First-principles data

a single Ir adatom on monolayer h-BN under 3% of biaxial tension was studied in rev-vdW-DF2 (remark: the same calculation in r2SCAN+rVV10 missed its lab check on barriers; the search for paths was incomplete; a saddle lies slightly off the traced path; functionals disagree on its spin), where its hopping diffusion barrier in the easiest direction equals 0.406 eV.
a single Ta adatom on clean MgO(100) was studied in PBEsol (remark: the same calculation in r2SCAN+rVV10 missed its lab check on barriers; functionals disagree on its spin), where its hopping diffusion barrier in the easiest direction equals 0.718 eV.
an isolated Pt adatom on Au(111) under 3% biaxial compressive strain was studied in RPBE (remark: not checked against measurements), where its hopping diffusion barrier in the easiest direction equals 0.081 eV.
Within RPBE, a single Na adatom on Hf(0001) (remark: the same calculation in r2SCAN+rVV10 missed its lab check on barriers; the slab's magnetism may be an artefact) is found to have a hopping diffusion barrier in the easiest direction of 0.012 eV.
Within PBEsol, an individual P atom on the (110) surface of W (remark: the same calculation in r2SCAN+rVV10 missed its lab check on barriers) is found to have a hopping diffusion barrier in the easiest direction of 0.890 eV.
a single Co adatom on one pseudomorphic layer of Ru grown on Pt(111) was studied in RPBE (remark: not checked against measurements; the added element's arrangement is assumed), where its hopping diffusion barrier in the easiest direction equals 0.320 eV.
Within RPBE, a single Ti adatom on Ti(0001) under 3% biaxial tensile strain (remark: not checked against measurements) is found to have a hopping diffusion barrier in the easiest direction of 0.048 eV.
a single Cu adatom on Ag(110) was studied in PBEsol (remark: the same calculation in r2SCAN+rVV10 missed its lab check on barriers), where its hopping diffusion barrier in the easiest direction equals 0.298 eV, its hopping diffusion barrier in the second easiest direction equals 1.264 eV and its barrier for exchange with a surface atom equals 0.329 eV.
Within HSE06//r²SCAN+rVV10, a single Cl atom adsorbed on monolayer 1T-SnS<sub>2</sub> (remark: the same calculation in r2SCAN+rVV10 missed its lab check on barriers) is found to have a hopping diffusion barrier in the easiest direction of 0.446 eV.
a single Fe adatom on 4H-SiC(0001), with one H on each top Si atom was studied in r²SCAN+rVV10 (remark: this method missed its lab check on barriers; the search for paths was incomplete; a saddle lies slightly off the traced path), where its hopping diffusion barrier in the easiest direction equals 0.759 eV.
one Pt adatom on strained Co(0001) (ε<sub>xx</sub> = ε<sub>yy</sub> = +3%) was studied in r²SCAN+rVV10 (remark: not checked against measurements), where its hopping diffusion barrier in the easiest direction equals 0.094 eV.
Within r²SCAN+rVV10, a single cobalt adatom on the (100) surface of copper with quarter-monolayer oxygen coverage (remark: not checked against measurements; the added element's arrangement is assumed) is found to have a hopping diffusion barrier in the easiest direction of 1.112 eV.